Relaxed structures from a DFT study of As on Al's site in InAlP2 (P-4m2)

They can include metastable forms and reference structures, such as a clean host or a free molecule. Learned potentials proposed many of the starting structures, and made any amorphous part.

A periodic cell (Al11AsIn12P24, charge +2), relaxed in r2SCAN:
48
Lattice="-4.0164 -8.0328 -5.6938 4.0164 -8.0328 5.6938 -8.0328 4.0164 5.6938" pbc="T T T"
Al -6.033 -6.02 -2.785
P -6.032 -8.044 -1.554
P -2.01 -12.03 -1.54
P -2.011 -7.996 -1.546
P -6.028 -3.989 -1.54
P -2.005 -4.048 -1.54
In -4.069 -8.006 0.023
In -8.067 -4.067 -0.028
In -4.059 -4.046 0.033
P 0.018 -14.057 1.53
P -4 -10.035 1.528
P -8.034 -6.029 1.545
P -8.067 -2.006 1.534
P -4.047 -2.012 1.537
P -0.035 -2.016 1.537
P -0.016 -10.025 1.551
P -4.019 -6.028 1.578
P -0.003 -6.026 1.6
Al -6.015 -10.031 2.813
Al -10.052 -6.042 2.786
Al -6.035 -6.023 2.848
As -10.046 -2.008 2.838
Al -2.023 -10.018 2.851
Al -2.022 -6.027 2.881
Al -6.022 -2.019 2.9
Al -2.042 -2.022 2.851
P -6.013 -12.045 4.097
P -6.027 -8.035 4.118
P -2.014 -4.014 4.148
P -6.013 0.004 4.136
P -2.01 -8.039 4.17
P 2.007 -8.049 4.155
P -6.023 -4.028 4.151
In -7.998 3.968 5.649
In -8.009 -7.975 5.664
In -4.047 -7.977 5.666
In 0.001 -8.029 5.702
In -7.983 -3.976 5.725
In -4.009 -4.007 5.698
In -0.01 -4.012 5.689
In -7.974 -0.042 5.721
In -4.016 -0.016 5.702
P -3.993 -6.02 7.245
P 0.047 -6.019 7.234
P -4.019 -2.011 7.248
Al -6.012 -6.007 8.486
Al -1.974 -6.03 8.522
Al -6.005 -2.006 8.558

A periodic cell (Al11AsIn12P24), relaxed in r2SCAN with forces of up to 0.18 eV/Å left:
48
Lattice="-4.0164 -8.0328 -5.6938 4.0164 -8.0328 5.6938 -8.0328 4.0164 5.6938" pbc="T T T"
Al -6.064 -6.032 -2.849
As -2.004 -6.027 -2.815
P -6.014 -4.024 -1.568
P -2.011 -12.08 -1.544
P -2.018 -8.173 -1.506
P -6.024 -8.031 -1.549
P -2.02 -3.875 -1.51
In -4.033 -8.052 0.016
In -8.02 -4.034 -0.024
In -4.033 -3.994 0.015
In -0.002 -3.995 0.011
In -0.011 -0.025 -0.005
P -0.083 -14.065 1.507
P -8.021 -6.023 1.547
P -4.009 -6.024 1.541
P 0.001 -6.025 1.531
P -7.936 -2.002 1.489
P -4.029 -10.057 1.564
P -0.002 -10.051 1.56
P -3.999 -1.991 1.565
P 0.014 -2.002 1.577
Al -2.014 -10.042 2.843
Al 1.997 -9.976 2.842
Al -10.025 -6.086 2.843
Al -6.015 -6.023 2.842
Al -1.998 -6.022 2.833
Al -6.035 -10.045 2.852
Al -5.992 -1.998 2.86
Al -1.994 -2.007 2.852
P -6.032 -12.049 4.149
P -6.02 -8.031 4.14
P -1.998 -8.028 4.125
P 1.997 -7.997 4.147
P -6.023 -4.016 4.14
P -2.006 -4.019 4.135
P -6.033 0.007 4.15
In -8.029 -8.021 5.684
In -4.003 -8.003 5.677
In -0.006 -8.028 5.695
In -8.026 -4.035 5.7
In -4.011 -4.012 5.687
In -0.004 -4.019 5.69
In -4.018 0.001 5.692
P -4.028 -6.012 7.247
P -0.035 -6.022 7.242
P -4.017 -2.007 7.239
Al -2.027 -6.021 8.543
Al -6.026 -2.005 8.535

A periodic cell (Al11AsIn12P24, charge -2), relaxed in r2SCAN with forces of up to 0.20 eV/Å left:
48
Lattice="-4.0164 -8.0328 -5.6938 4.0164 -8.0328 5.6938 -8.0328 4.0164 5.6938" pbc="T T T"
Al -1.985 -10.045 -2.765
Al -6.175 -6.056 -2.84
P -2.007 -8.002 -1.683
P -2.011 -12.08 -1.568
P -6.062 -4.031 -1.565
P -6.034 -8.051 -1.535
P -2.031 -3.803 -1.497
In -3.92 -8.081 -0.086
In 0.005 -12.075 0.041
In -8.01 -8.033 0.04
In -4.049 -4.031 -0.002
In -0.003 -4.028 -0.001
In -0.056 0.003 0.034
In -8.012 -3.998 0.068
P -0.299 -14.061 1.505
P -4.043 -10.056 1.544
P -0.044 -10.023 1.53
P -3.991 -6.062 1.516
P 0.001 -6.062 1.497
P -7.723 -1.984 1.511
P -3.91 -2.011 1.549
P -8.005 -6.036 1.584
P 0.061 -2.026 1.553
As -10.056 -1.345 2.407
Al -2.034 -10.039 2.837
Al 1.95 -9.979 2.815
Al -5.981 -6.048 2.843
Al -1.982 -6.037 2.812
Al 1.988 -6.021 2.84
Al -1.929 -2.008 2.837
Al -6.032 -10.051 2.869
Al -5.868 -2.02 2.868
P -2.02 -8.025 4.119
P 1.983 -7.989 4.123
P -5.975 -4.041 4.147
P -1.985 -4.03 4.124
P -6.033 -12.034 4.21
P -6.022 -8.048 4.15
P -5.999 -0.005 4.168
In -8.108 -4.059 5.584
In -4.027 -8.034 5.744
In -0.019 -8.039 5.682
In -3.983 -4.029 5.702
In 0.024 -4.043 5.694
P -4.05 -6.005 7.274
P -0.133 -6.041 7.258
P -4.016 -2.023 7.258
Al -2.076 -6.012 8.593

A periodic cell (Al11AsIn12P24, charge -1, atomic moments summing to 0.3 μB), relaxed in r2SCAN:
48
Lattice="-4.0164 -8.0328 -5.6938 4.0164 -8.0328 5.6938 -8.0328 4.0164 5.6938" pbc="T T T"
Al -6.142 -6.014 -2.854
P -2.009 -12.1 -1.562
P -2.019 -8.212 -1.568
P -6.026 -8.027 -1.568
P -6.054 -4.007 -1.562
P -2.032 -3.833 -1.58
In -0.031 -16.041 0.027
In -0.014 -12.056 0.016
In -4.013 -12.044 -0.009
In -8.015 -8.02 -0.003
In -4.004 -8.045 -0.029
In -8.027 -3.983 0.033
In -4.018 -3.984 -0.035
P -0.022 -10.02 1.534
P -3.998 -6.016 1.508
P -0.004 -6.018 1.489
P -7.836 -1.976 1.544
P -3.931 -1.986 1.535
P 0.042 -2.017 1.53
P -0.18 -14.046 1.556
P -4.041 -10.04 1.553
P -8.005 -6.022 1.553
Al -2.026 -10.034 2.835
Al 1.967 -9.929 2.833
Al -10.02 -6.118 2.832
Al -5.993 -6.023 2.838
Al -1.991 -6.016 2.807
As -10.038 -1.993 2.846
Al -5.903 -1.986 2.843
Al -1.945 -1.995 2.824
Al -6.033 -10.032 2.867
P -2.008 -8.014 4.113
P 1.993 -7.966 4.14
P -5.995 -4.009 4.124
P -1.99 -4.009 4.11
P -6.009 0.017 4.144
P -6.04 -12.025 4.179
P -6.017 -8.022 4.164
In -8.045 -4.027 5.639
In -8.06 0.02 5.641
In -3.989 -8.013 5.714
In -0.012 -8.008 5.688
In -3.99 -4.001 5.679
P -4.055 -5.985 7.247
P -0.106 -6.006 7.246
P -4.011 -1.997 7.24
Al -6.036 -2.004 8.512
Al -2.07 -5.999 8.562

A periodic cell (Al11AsIn12P24, charge +1, atomic moments summing to 0.5 μB), relaxed in r2SCAN with forces of up to 0.11 eV/Å left:
48
Lattice="-4.0164 -8.0328 -5.6938 4.0164 -8.0328 5.6938 -8.0328 4.0164 5.6938" pbc="T T T"
Al -6.043 -6.025 -2.818
As -2.008 -6.024 -2.826
P -6.028 -8.038 -1.555
P -6.022 -4.007 -1.551
P -2.011 -12.059 -1.539
P -2.014 -8.101 -1.522
P -2.011 -3.945 -1.52
In -4.052 -8.033 0.019
In -8.048 -4.055 -0.023
In -4.045 -4.019 0.023
P -0.024 -14.057 1.514
P -8.032 -6.03 1.546
P -8.009 -2.006 1.511
P -4.014 -10.045 1.55
P -0.006 -10.038 1.556
P -4.015 -6.026 1.555
P 0 -6.027 1.566
P -4.026 -2.001 1.552
P -0.011 -2.008 1.557
Al -6.027 -10.038 2.831
Al -2.016 -10.031 2.849
Al -10.042 -6.07 2.818
Al -6.027 -6.021 2.841
Al -2.012 -6.025 2.855
Al -6.013 -2.008 2.879
Al -2.019 -2.015 2.85
P -6.022 -12.048 4.121
P -6.022 -8.031 4.125
P -2.003 -8.033 4.148
P -6.025 -4.022 4.143
P -2.008 -4.018 4.14
P -6.028 0.007 4.142
P 2.005 -8.021 4.155
In -8.015 -7.996 5.671
In -4.026 -7.99 5.671
In -0.002 -8.029 5.699
In -8.004 -4.006 5.712
In -4.01 -4.008 5.689
In -0.007 -4.013 5.693
In -8.005 -0.011 5.717
In -4.019 -0.007 5.692
In -8.015 3.98 5.669
P -4.011 -6.014 7.243
P 0.009 -6.021 7.24
P -4.019 -2.007 7.241
Al -6.021 -5.977 8.513
Al -2.001 -6.027 8.529
Al -6.014 -2.007 8.548

A periodic cell (Al11AsIn12P24, charge -1, atomic moments summing to 0.4 μB), relaxed in r2SCAN with forces of up to 0.24 eV/Å left:
48
Lattice="-4.0164 -8.0328 -5.6938 4.0164 -8.0328 5.6938 -8.0328 4.0164 5.6938" pbc="T T T"
Al -6.111 -6.038 -2.835
As -2.289 -6.038 -2.688
P -2.002 -12.14 -1.566
P -6.009 -8.059 -1.57
P -6.045 -4.029 -1.552
P -2.037 -3.796 -1.558
P -2.022 -8.306 -1.547
In -3.995 -8.082 -0.018
In -4.012 -3.996 -0.022
In -0.005 -0.02 -0.004
In -8.018 -3.993 0.052
P -0.177 -14.066 1.503
P -0.009 -10.048 1.538
P -8.002 -6.064 1.533
P -3.991 -6.039 1.504
P -0.004 -6.05 1.475
P 0.039 -2.037 1.533
P -4.035 -10.076 1.559
P -7.977 -2.011 1.599
P -3.963 -2.006 1.55
Al -2.017 -10.061 2.838
Al -10.01 -6.17 2.819
Al -5.992 -6.053 2.825
Al -1.988 -6.046 2.805
Al -5.974 -2.014 2.809
Al -1.959 -2.024 2.819
Al -6.033 -10.068 2.859
P -5.997 -8.052 4.146
P -2.01 -8.043 4.119
P 1.999 -7.983 4.137
P -5.998 -4.036 4.107
P -1.984 -4.037 4.106
P -6.018 -0.016 4.13
P -6.016 -12.06 4.166
In -8.039 -4.066 5.63
In -8.06 0.004 5.638
In -3.988 -8.074 5.737
In -8.021 -8.037 5.676
In -0.007 -8.045 5.684
In -3.993 -4.033 5.659
In 0.01 -4.04 5.683
In -4.001 -0.023 5.665
P -4.031 -6.013 7.233
P -0.07 -6.04 7.24
P -4.007 -2.029 7.224
Al -6.039 -5.917 8.514
Al -6.032 -2.034 8.497
Al -2.045 -6.031 8.551

A periodic cell (Al23AsIn24P48, charge +2), relaxed in r2SCAN:
96
Lattice="0 8.0328 11.3876 8.0328 -12.0491 0 8.0328 12.0491 0" pbc="T T T"
In 8.044 -0.006 0.003
In 12.043 -0.006 0.002
In 8.044 4.023 0.011
In 12.045 4.024 0.011
P 8.059 -10.038 1.535
P 8.026 -6.024 1.543
P 4.029 -2.005 1.543
P 3.995 2.011 1.534
P 8.014 2.007 1.548
P 12.073 2.006 1.547
P 4.027 6.026 1.542
P 8.023 10.044 1.541
P 8.035 -2.01 1.55
P 12.051 -2.009 1.55
P 8.033 6.027 1.554
P 12.051 6.028 1.557
Al 6.02 -6.013 2.846
Al 10.042 -6.015 2.785
Al 6.035 -2.016 2.844
Al 10.042 -2.025 2.841
As 2.01 2.005 2.841
Al 6.032 6.035 2.846
Al 10.041 6.046 2.846
Al 6.016 10.033 2.845
Al 10.04 10.03 2.78
Al 6.049 2.009 2.909
Al 10.043 2.012 2.854
Al 14.036 2.01 2.908
P 10.044 -4.052 4.136
P 6.027 -4.014 4.141
P 6.035 -0.009 4.144
P 10.043 -0.009 4.128
P 14.05 -0.009 4.144
P 6.037 4.028 4.145
P 10.043 4.031 4.136
P 14.052 4.028 4.144
P 6.029 8.034 4.141
P 10.044 8.072 4.139
P 2.01 0.035 4.153
P 2.01 3.976 4.156
In 8.034 -4.015 5.682
In 4.078 0.023 5.727
In 8.056 0.004 5.697
In 12.029 0.004 5.698
In 4.082 3.99 5.728
In 8.053 4.023 5.705
In 12.036 4.022 5.704
In 16.004 3.987 5.731
In 4.021 8.033 5.682
In 8.034 8.033 5.688
In 12.053 8.034 5.688
In 7.974 12.073 5.726
P 8.038 -6.026 7.227
P 8.026 -2.012 7.232
P 8.031 2.009 7.24
P 12.053 2.009 7.241
P 4.014 6.022 7.227
P 8.034 6.035 7.241
P 12.051 6.034 7.24
P 4.024 10.036 7.232
P 8.043 10.045 7.234
P 12.041 10.045 7.234
P 4.023 2.006 7.277
P 8.03 14.051 7.278
Al 6.025 -2.005 8.533
Al 10.04 -2.01 8.504
Al 10.041 2.027 8.523
Al 2.009 6.006 8.521
Al 6.026 6.022 8.537
Al 10.042 6.031 8.538
Al 14.057 6.022 8.537
Al 6.022 10.047 8.533
Al 10.041 10.045 8.546
Al 6.045 2.01 8.561
Al 6.005 14.059 8.562
Al 10.042 14.056 8.569
P 10.045 -0.001 9.799
P 2.013 4.021 9.838
P 6.026 4.021 9.841
P 10.043 4.021 9.829
P 14.06 4.021 9.841
P 2.013 8.03 9.798
P 6.032 8.043 9.837
P 10.043 8.037 9.834
P 14.058 8.041 9.838
P 10.045 12.045 9.842
P 6.024 -0.012 9.851
P 6.032 12.038 9.851
In 8.061 0.057 11.347
In 0.024 7.981 11.343
In 3.999 7.983 11.345
In 3.994 12.105 11.346
In 4.021 4.004 11.384
In 8.039 4.031 11.377
In 12.046 4.033 11.377
In 8.034 16.053 11.381

A periodic cell (Al23AsIn24P48), relaxed in r2SCAN with forces of up to 0.10 eV/Å left:
96
Lattice="0 8.0328 11.3876 8.0328 -12.0491 0 8.0328 12.0491 0" pbc="T T T"
In 8.034 0.004 0.003
In 12.053 0.006 0.004
P 7.947 -10.042 1.48
P 12.049 -2.003 1.548
P 4.103 2.011 1.477
P 8.033 6.014 1.547
P 12.05 6.016 1.546
P 8.029 -6.013 1.554
P 4.016 -2.026 1.555
P 8.03 -2.002 1.55
P 8.046 2.009 1.552
P 12.035 2.011 1.554
P 4.017 6.036 1.553
P 8.033 10.022 1.557
Al 6.019 -6.024 2.848
Al 10.038 -5.935 2.846
Al 10.039 -1.974 2.843
Al 6.026 6.026 2.846
Al 10.04 5.988 2.842
Al 6.02 10.037 2.848
Al 6.024 -2.012 2.85
As 2.007 2.01 2.892
Al 6.048 2.007 2.852
Al 10.038 2.008 2.854
Al 14.03 2.007 2.854
Al 10.04 9.951 2.851
P 6.027 -4.019 4.146
P 10.045 -3.954 4.149
P 6.026 -0.003 4.143
P 10.044 0.013 4.148
P 14.062 -0.003 4.144
P 6.026 4.018 4.141
P 10.041 4 4.146
P 14.059 4.017 4.143
P 6.028 8.031 4.145
P 10.044 7.967 4.15
P 2.017 4.204 4.213
P 10.046 11.865 4.213
In 8.024 -8.002 5.704
In 8.037 -4.015 5.696
In 4.034 -0.025 5.713
In 8.035 -0.001 5.696
In 12.052 -0.001 5.698
In 4.037 4.045 5.713
In 8.034 4.015 5.694
In 12.048 4.017 5.694
In 4.019 8.036 5.698
In 8.037 8.028 5.699
In 12.051 8.028 5.697
In 8.021 12.024 5.713
P 8.033 -2.009 7.247
P 4.012 2.01 7.226
P 8.029 2.007 7.244
P 12.053 2.009 7.242
P 8.034 6.017 7.247
P 12.045 6.019 7.245
P 8.038 14.064 7.224
P 8.023 -6.01 7.263
P 4.029 6.041 7.265
P 4.014 10.042 7.25
P 8.024 10.024 7.266
P 12.058 10.022 7.262
Al 6.03 -2.016 8.55
Al 10.038 -2.009 8.544
Al 6.015 2.012 8.531
Al 10.04 2.012 8.536
Al 2.007 6.021 8.543
Al 6.034 6.028 8.55
Al 10.039 6.022 8.544
Al 14.045 6.027 8.546
Al 10.041 10.038 8.546
Al 6.033 14.063 8.528
Al 10.04 14.057 8.531
Al 6.015 10.034 8.552
P 6.019 0.005 9.82
P 10.04 0.005 9.832
P 2.007 4.011 9.834
P 6.027 4.015 9.833
P 10.042 4.014 9.837
P 14.06 4.015 9.831
P 2.005 8.029 9.836
P 6.027 8.027 9.844
P 10.044 8.03 9.84
P 14.055 8.029 9.84
P 6.033 12.058 9.821
P 10.043 12.051 9.833
In 8.026 0.032 11.371
In 4.018 4.007 11.383
In 8.032 4.023 11.386
In 12.053 4.022 11.386
In 4.014 7.998 11.379
In 8.032 12.046 11.383
In 12.054 12.046 11.383
In 4.023 12.082 11.369
In 8.031 16.055 11.385
In 8.031 20.046 11.382

A periodic cell (Al23AsIn24P48, charge -2), relaxed in r2SCAN:
96
Lattice="0 8.0328 11.3876 8.0328 -12.0491 0 8.0328 12.0491 0" pbc="T T T"
In 4.016 -4.018 0.016
In 8.017 -4.002 0
In 12.072 -3.997 0.002
In 4.034 -0.027 0.046
In 8.025 0.015 0.007
In 12.059 0.017 0.007
In 3.996 4.021 0.046
In 8.035 8.035 0.013
In 8.012 12.029 0.044
In 8.053 -8.033 0.051
P 7.762 -10.053 1.472
P 4.302 2.002 1.458
P 8.016 -5.99 1.557
P 4.002 -2.038 1.59
P 8.033 -1.993 1.554
P 12.052 -1.988 1.556
P 8.096 2.02 1.555
P 11.99 2.017 1.559
P 8.031 6.014 1.55
P 12.049 6.01 1.553
P 4.032 6.059 1.555
P 8.042 10.016 1.585
As 2.025 2.711 2.389
Al 10.039 -5.942 2.837
Al 6.02 -6.016 2.858
Al 6.024 -2.004 2.861
Al 10.041 -1.948 2.856
Al 6.124 1.989 2.862
Al 10.041 2.014 2.871
Al 13.963 1.989 2.862
Al 6.026 6.033 2.858
Al 10.037 5.99 2.852
Al 6.023 10.048 2.863
Al 10.036 10.023 2.952
P 1.999 0.009 4.048
P 10.042 -3.933 4.141
P 14.056 4.019 4.15
P 6.024 -4.015 4.163
P 6.031 -0.012 4.173
P 10.046 0.026 4.176
P 14.05 -0.01 4.175
P 6.03 4.019 4.151
P 10.043 4.007 4.165
P 2.014 4.264 4.235
P 6.031 8.035 4.165
P 10.043 7.964 4.16
In 3.919 -0.044 5.623
In 8.123 11.995 5.634
In 8.043 -4.015 5.702
In 8.028 -0.016 5.722
In 12.06 -0.013 5.73
In 4.021 4.022 5.716
In 8.029 4.019 5.706
In 12.059 4.024 5.704
In 4.009 8.036 5.702
In 8.044 8.035 5.718
In 12.043 8.038 5.716
In 8.036 16.063 5.713
P 4.004 1.98 7.207
P 8.045 14.024 7.208
P 8.027 -6.016 7.263
P 8.034 -2.019 7.274
P 8.031 2.009 7.251
P 12.051 2.016 7.253
P 4.021 6.038 7.27
P 8.037 6.017 7.261
P 12.043 6.021 7.259
P 4.011 10.026 7.277
P 8.022 10.037 7.269
P 12.056 10.045 7.26
Al 5.997 2.002 8.518
Al 10.041 2 8.55
Al 14.051 6.029 8.547
Al 10.04 10.038 8.543
Al 6.053 14.053 8.514
Al 10.04 14.057 8.52
Al 6.019 -1.999 8.565
Al 10.039 -2.01 8.576
Al 2.004 6.037 8.567
Al 6.028 6.03 8.552
Al 10.04 6.021 8.56
Al 6.023 10.049 8.568
P 6.038 0.025 9.824
P 10.04 0.005 9.843
P 2.012 4.011 9.839
P 6.011 4.011 9.828
P 14.072 4.012 9.826
P 6.02 8.024 9.843
P 10.041 8.031 9.848
P 14.058 8.025 9.838
P 6.014 12.079 9.821
P 10.044 12.054 9.834
P 10.044 4.012 9.851
P 2.009 8.036 9.884
In 8.016 12.048 11.372
In 12.069 12.044 11.375

A periodic cell (Al23AsIn24P48, charge +1, atomic moments summing to 0.5 μB), relaxed in r2SCAN:
96
Lattice="0 8.0328 11.3876 8.0328 -12.0491 0 8.0328 12.0491 0" pbc="T T T"
In 8.04 0 0.005
In 12.046 0 0.003
In 8.039 4.02 0.003
In 12.048 4.02 0.003
P 7.998 -10.04 1.505
P 8.029 -6.019 1.548
P 4.022 -2.015 1.549
P 4.052 2.011 1.505
P 12.053 2.01 1.55
P 4.022 6.032 1.548
P 8.028 10.034 1.549
P 8.033 -2.007 1.55
P 12.051 -2.006 1.55
P 8.028 2.01 1.55
P 8.033 6.022 1.551
P 12.05 6.023 1.552
Al 6.02 -6.018 2.846
Al 10.04 -5.976 2.817
Al 6.029 -2.013 2.847
Al 10.041 -2 2.842
Al 6.029 6.031 2.847
Al 10.04 6.019 2.845
Al 6.019 10.036 2.847
Al 10.04 9.993 2.817
As 2.008 2.009 2.865
Al 6.046 2.01 2.882
Al 10.04 2.012 2.854
Al 14.034 2.01 2.88
P 6.027 -4.016 4.143
P 10.045 -4.003 4.144
P 6.032 -0.006 4.144
P 10.044 0.003 4.136
P 14.055 -0.004 4.143
P 6.031 4.024 4.145
P 10.043 4.018 4.142
P 14.057 4.024 4.143
P 6.028 8.033 4.144
P 10.044 8.022 4.146
P 2.013 4.102 4.191
P 10.045 11.965 4.188
In 8.035 -4.012 5.69
In 4.056 -0.001 5.72
In 8.046 0.002 5.697
In 12.041 0.003 5.697
In 4.058 4.019 5.722
In 8.044 4.02 5.7
In 12.044 4.019 5.699
In 16.031 4.018 5.719
In 4.021 8.037 5.691
In 8.034 8.03 5.695
In 12.053 8.03 5.693
In 7.997 12.049 5.719
P 8.031 -6.017 7.245
P 8.029 -2.009 7.242
P 8.031 2.009 7.242
P 12.053 2.009 7.242
P 4.021 6.034 7.247
P 8.034 6.027 7.245
P 12.049 6.026 7.243
P 4.02 10.041 7.243
P 8.034 10.035 7.249
P 12.05 10.034 7.248
P 4.018 2.008 7.252
P 8.033 14.057 7.251
Al 6.027 -2.01 8.543
Al 10.04 -2.008 8.525
Al 6.031 2.011 8.547
Al 10.041 2.019 8.53
Al 2.008 6.015 8.532
Al 6.029 6.025 8.544
Al 10.041 6.027 8.541
Al 14.052 6.024 8.542
Al 6.021 10.041 8.543
Al 10.041 10.04 8.546
Al 6.018 14.061 8.546
Al 10.04 14.057 8.55
P 6.021 -0.003 9.837
P 10.044 0.002 9.817
P 2.011 4.017 9.835
P 6.026 4.018 9.837
P 10.043 4.018 9.833
P 14.061 4.018 9.838
P 2.009 8.031 9.819
P 6.031 8.036 9.841
P 10.042 8.034 9.837
P 14.056 8.034 9.84
P 6.033 12.048 9.838
P 10.044 12.048 9.836
In 8.044 0.043 11.359
In 4.019 4.006 11.384
In 8.036 4.027 11.381
In 12.05 4.028 11.381
In 4.008 7.993 11.363
In 4.01 12.094 11.36
In 8.034 16.055 11.384
In 8.043 20.041 11.363

A periodic cell (Al11AsIn12P24, charge -2), relaxed in r2SCAN with forces of up to 0.10 eV/Å left:
48
Lattice="-4.0164 -8.0328 -5.6938 4.0164 -8.0328 5.6938 -8.0328 4.0164 5.6938" pbc="T T T"
In -4.057 -7.995 -5.638
Al -6.169 -6.02 -2.842
P -2.024 -8.254 -1.587
P -6.027 -8.04 -1.56
P -2.04 -3.831 -1.628
P -2.005 -12.121 -1.547
P -6.062 -4.014 -1.548
In -3.996 -3.988 -0.054
In -0.058 -4.002 -0.079
In -3.995 -8.052 -0.031
In -8.012 -8.032 0.009
In -0.018 -12.081 0.052
In -8.023 -3.977 0.066
P -0.034 -10.019 1.536
P -3.99 -6.02 1.509
P -0.008 -6.022 1.481
P -3.902 -2 1.54
P 0.054 -2.034 1.524
P -0.202 -14.055 1.605
P -4.046 -10.049 1.559
P -7.992 -6.037 1.567
P -7.806 -1.983 1.586
Al -2.03 -10.044 2.844
Al 1.951 -9.909 2.849
Al -10.015 -6.157 2.832
Al -1.987 -6.027 2.812
Al 1.988 -6.026 2.822
As -10.03 -2.07 2.85
Al -5.868 -1.992 2.848
Al -1.922 -2.005 2.827
Al -6.034 -10.047 2.886
Al -5.982 -6.038 2.852
P -2.014 -8.023 4.126
P -5.987 -4.018 4.132
P -1.986 -4.019 4.118
P -6.042 -12.032 4.21
P -6.018 -8.038 4.187
P 1.989 -7.953 4.152
P -6.004 0.005 4.159
In -8.058 -4.032 5.626
In -3.988 -8.034 5.748
In -0.013 -8.019 5.701
In -3.987 -4.018 5.691
In 0.006 -4.029 5.698
P -4.066 -5.992 7.267
P -0.132 -6.02 7.263
P -4.011 -2.011 7.253
Al -2.085 -6.007 8.584

A periodic cell (Al23AsIn24P48, charge -1, atomic moments summing to 0.5 μB), relaxed in r2SCAN with forces of up to 0.11 eV/Å left:
96
Lattice="0 8.0328 11.3876 8.0328 -12.0491 0 8.0328 12.0491 0" pbc="T T T"
In 0.019 -0.029 0
In 12.052 0.012 0.004
In 4.04 3.977 0.047
In 4.024 0.044 0.062
P 7.889 -10.035 1.477
P 8.028 -6 1.548
P 4.024 -2.034 1.54
P 8.03 -1.998 1.54
P 12.049 -2.003 1.54
P 8.04 2.013 1.55
P 4.026 6.045 1.538
P 8.034 6.011 1.539
P 12.048 6.016 1.542
P 3.989 2.016 1.601
P 12.011 2.017 1.554
P 8.035 10.012 1.555
Al 6.018 -6.023 2.849
Al 10.052 -5.865 2.834
Al 6.022 -2.012 2.847
Al 10.038 -1.949 2.837
Al 6.005 2.011 2.8
Al 10.023 2.006 2.849
Al 6.023 6.029 2.845
Al 10.037 5.96 2.841
Al 10.056 9.884 2.845
Al 6.02 10.039 2.847
Al 14.008 2.009 2.851
As 1.583 2.015 3.196
P 6.033 0.002 4.129
P 14.064 -0.004 4.143
P 6.031 4.016 4.129
P 10.042 3.985 4.149
P 14.059 4.02 4.144
P 6.026 8.035 4.149
P 6.028 -4.018 4.15
P 10.043 -3.903 4.154
P 10.048 0.023 4.151
P 2.013 4.318 4.196
P 10.04 7.915 4.155
P 10.048 11.747 4.207
In 8.049 -7.989 5.684
In 8.038 -4.012 5.705
In 4.023 -0.037 5.674
In 8.028 -0.003 5.69
In 12.06 -0.005 5.701
In 8.025 4.011 5.69
In 12.053 4.017 5.695
In 4.019 4.056 5.672
In 4.015 8.042 5.704
In 8.034 8.029 5.705
In 12.047 8.029 5.698
In 8.048 12.014 5.69
P 4.004 2.01 7.192
P 8.028 2.004 7.246
P 12.055 2.009 7.248
P 8.025 6.011 7.249
P 8.04 14.066 7.201
P 8.019 -6.002 7.276
P 8.034 -2.002 7.257
P 4.025 6.038 7.26
P 12.043 6.017 7.25
P 4.01 10.048 7.263
P 8.013 10.02 7.275
P 12.063 10.027 7.261
Al 6.001 2.008 8.512
Al 10.042 2.004 8.544
Al 2.009 6.031 8.549
Al 10.033 6.026 8.542
Al 14.045 6.04 8.55
Al 10.039 10.04 8.536
Al 6.043 14.056 8.524
Al 10.038 14.058 8.507
Al 6.029 -2.016 8.555
Al 10.036 -2.007 8.566
Al 6.021 6.038 8.552
Al 6.014 10.028 8.566
P 6.023 0.011 9.817
P 10.066 0.007 9.85
P 2.008 4.007 9.823
P 6.02 4.011 9.814
P 10.041 4.017 9.833
P 14.063 4.019 9.818
P 10.045 8.033 9.837
P 6.019 12.057 9.823
P 10.045 12.057 9.82
P 2.029 8.031 9.854
P 6.009 8.025 9.857
P 14.06 8.032 9.851
In 8.041 0.032 11.37
In 4.018 4.01 11.372
In 8.022 4.026 11.374
In 12.06 4.018 11.374
In 8.025 8.047 11.381
In 8.027 12.042 11.369
In 12.053 12.048 11.375
In 8.031 16.055 11.377

A periodic cell (Al11AsIn12P24, charge +2), relaxed in HSE06:
48
Lattice="-4.0164 -8.0328 -5.6938 4.0164 -8.0328 5.6938 -8.0328 4.0164 5.6938" pbc="T T T"
Al -6.042 -6.021 -2.792
As -2.01 -6.024 -2.849
P -6.031 -8.04 -1.556
P -2.014 -7.991 -1.551
P -2.008 -12.036 -1.537
P -2.014 -4.055 -1.545
P -6.029 -3.996 -1.54
In -4.074 -8.008 0.027
In -8.065 -4.066 -0.028
In -4.068 -4.043 0.038
P 0.032 -14.056 1.541
P -4.001 -10.032 1.532
P -0.012 -10.027 1.544
P -8.037 -6.027 1.539
P -8.074 -2.006 1.542
P -4.037 -2.011 1.538
P -0.026 -2.018 1.533
P -4.021 -6.027 1.572
P -0.003 -6.022 1.588
Al -6.017 -10.033 2.819
Al -10.048 -6.048 2.791
Al -6.037 -6.02 2.847
Al -2.017 -10.023 2.85
Al -2.019 -6.025 2.877
Al -6.013 -2.017 2.898
Al -2.031 -2.022 2.852
P -6.017 -12.048 4.107
P -6.028 -8.032 4.121
P -6.017 0.002 4.138
P -2.009 -8.04 4.165
P 2.01 -8.046 4.16
P -6.025 -4.025 4.151
P -2.011 -4.015 4.151
In -8.01 -7.977 5.663
In -4.042 -7.977 5.663
In 0.001 -8.032 5.701
In -7.982 -3.975 5.726
In -4.008 -4.004 5.699
In -0.005 -4.01 5.693
In -7.976 -0.038 5.719
In -4.015 -0.014 5.698
In -8 3.964 5.654
P -4.001 -6.021 7.238
P 0.035 -6.021 7.23
P -4.018 -2.007 7.245
Al -6.013 -6.001 8.489
Al -1.983 -6.032 8.524
Al -6.007 -2.008 8.555
